Simulation summary

[DFT-LDA] Mn2Ga2Si [P-3m1, #164], (0001) biaxial strain, ε = -2%: electronic DOS in a window of about ±0.2 eV centered on the Fermi energy = 0.802 states/eV per atom, near-E_F spin polarization = -11.90 %, largest on-site spin moment = 1.290 μB, E_MCA (positive: easy axis, negative: easy plane) = 0.089 meV/atom, magnetocrystalline anisotropy energy density (positive for an easy axis) = 1.102 MJ/m³, orbital magnetic moment of the most magnetic element = 0.029 μB
[hybrid DFT (HSE06)] Sr3MoO6 [C2/m, #12]: calculated lowest direct bandgap = 3.855 eV
[DFT-LDA] MoCo4Pt [F-43m, #216]: E_form = -0.09 eV atom⁻¹
[HSE12s] HfZr2Pt2NiAl3 [Ima2]: electronic DOS in a window of about ±0.4 eV centered on the Fermi energy = 0.313 states/eV per atom
[DFT (PBEsol)] FeCoPd6 [P4/mmm], -1.5% biaxial strain in the (001) plane: energy relative to the unstrained structure = 4.237 meV/atom, average in-plane stress (σ_xx + σ_yy)/2 (tensile > 0) = -3.468 GPa
[hybrid DFT (HSE06)] Zr2WAl2 [P4/mbm, #127]: electronic DOS in a window of about ±0.2 eV centered on the Fermi energy = 0.453 states/eV per atom, arithmetic mean of the Voigt and Reuss shear moduli = 88.75 GPa, Young's modulus (Voigt–Reuss–Hill average) = 221.5 GPa, single-crystal elastic constant C11 = 240.4 GPa, single-crystal elastic constant C12 = 134.9 GPa, single-crystal elastic constant C13 = 91.94 GPa
[PET-OMat-S (machine-learned potential)] Rh2Co3 [I4/mmm]: volume = 12.3 Å^3/atom
[rev-vdW-DF2] HfSe3 [Cmcm, #63]: electronic DOS in a window of about ±0.2 eV centered on the Fermi energy = 0.137 states/eV per atom
[DFT (PBEsol)] Mn7Pd9 [I4/mmm], +1.2% biaxial strain in the (110) plane (remark: not the ground state): unit-cell edge length a = 8.143 Å, cell length c = 7.025 Å, mass density = 9.573 g/cm3, mean NN distance = 2.629 Å, minimum distance from Pd to its nearest neighbors = 2.604 Å, longest Pd bond length in the first coordination shell = 3.283 Å
[DFT (r2SCAN)] Ca3MgZn2N2As2 [Pm]: E_form = -0.91 eV atom⁻¹
[r²SCAN+SOC] Hf2Nb2WC5 [R3m]: electronic DOS in a window of about ±0.2 eV centered on the Fermi energy = 0.257 states/eV per atom
[DFT (r2SCAN)] SnCd3Se4 [I4/mmm, #139], (001) biaxial strain, ε = -1%: volume = 23.7 Å^3/atom
[MACE-MPA-0 (machine-learned potential)] CrPd2Au6 [C2/m] (remark: without LO-TO splitting): highest phonon wavenumber at q = 0 (without LO–TO splitting) = 178 cm^-1
[rSCAN] Al2SSe2 [I41md] (remark: doubtful: it includes the strain energy of another functional's geometry): E_form = -1.07 eV atom⁻¹
[r²SCAN+D3(BJ)] TiPtTe4 [P2/m]: minimum distance from Ti to its nearest neighbors = 2.746 Å, longest Ti bond length in the first coordination shell = 2.784 Å
[MACE-MPA-0 (machine-learned potential)] BaPbTaNbO6 [F-43m]: E_form = -2.55 eV atom⁻¹